DFT results

| Formula | System | Theory | Remark | Electron affinity [eV] |
|---|---|---|---|---|
| TiS₂ | two-dimensional crystal, in the unit cell of HfS₂ | GGA-PBE | - | 5.71 |
| MnFeBr4 | sheet, +4% uniaxial strain in its plane, at right angles to a shortest lattice vector | r²SCAN | - | 4.71 |
| VCrCl6 | sheet, -0.5% uniaxial strain in its plane, at right angles to a shortest lattice vector | GGA-PBEsol | - | 5.77 |
| ordered Mg₀.₅Zn₀.₅Cl₂ | two-dimensional crystal | HSE | - | 2.33 |
| FeCl₃ | two-dimensional crystal | LDA+U | - | 5.96 |
| ordered Sn₀.₅Ge₀.₅Se | two-dimensional crystal | DFT-LDA | doubtful | 3.85 |
| ScNbN₂Br₂ | two-dimensional crystal | HSE | doubtful | 5.87 |
| HfTiS₂Se₂ | two-dimensional crystal | GGA-PBE | - | 5.39 |
| HfSTe | two-dimensional crystal, +1.2% equibiaxial in-plane strain | GGA-PBE | doubtful | 4.58 |
| SnMgO₂ | two-dimensional crystal, uniaxial Δa/a0 = +3%, with a the shortest lattice vector | PBE+D3 | doubtful | 0.84 |
| WMoSSe₃ | two-dimensional crystal | GGA-PBEsol | doubtful | 3.65 |
| WS2 | sheet, -2% biaxial strain in its plane | WC | - | 3.74 |
| CrOBr | two-dimensional crystal, in the unit cell of CrOCl | r²SCAN | - | 4.49 |
| MoS₂ | two-dimensional crystal | HSE03 | - | 4.06 |
| ZrHf3S8 | sheet | LAK | - | 5.09 |
| BiInSeTe₂ | two-dimensional crystal | WC | doubtful | 4.87 |
| As₄P₃Br₃ | two-dimensional crystal | GGA-PBEsol | doubtful | 4.59 |
| SnBiScSe₄ | two-dimensional crystal | HSE03 | doubtful | 5.09 |
| In₆Se₅S | two-dimensional crystal, uniaxial Δa/a0 = +2%, with a the shortest lattice vector | r²SCAN | - | 4.41 |
| SnSSe | sheet | GGA-PBE | - | 5.84 |
| BSb | sheet | GGA-PBE | - | 4.16 |
| GeSb₂Te₄ | two-dimensional crystal, +1.5% equibiaxial in-plane strain | MS2 | doubtful | 4.96 |
| SnYSbTe₄ | two-dimensional crystal, in the unit cell of SnBiSbTe₄ | GGA-PBE | doubtful | 5.25 |
| H₂ZnO₂ | two-dimensional crystal, +1% equibiaxial in-plane strain | PBE+D3 | - | 1.22 |
| MnI₂ | two-dimensional crystal | HSE | not the ground state | 3.17 |
| WMoS4 | sheet | GGA-PBEsol | - | 4.04 |
| W₃S₄Se₂ | two-dimensional crystal, uniaxial Δa/a0 = +3%, with a the shortest lattice vector | GGA-PBE | doubtful | 3.47 |
| GeSb₂Se₂Te₂ | two-dimensional crystal, uniaxial Δa/a0 = +2.25%, with a the shortest lattice vector | LAK | doubtful: the k-points may have missed a band edge, or a crossing of bands | 5.01 |
| ordered MoS₁.₅Te₀.₅ | two-dimensional crystal, +1.5% equibiaxial in-plane strain | HSE06@PBE | - | 3.84 |
| HfNI | sheet, +2% biaxial strain in its plane | optB88-vdW | - | 4.41 |
| As | two-dimensional crystal, +1% equibiaxial in-plane strain | PBE+D3 | - | 3.72 |
| HfSSe | two-dimensional crystal | MS2 | - | 5.04 |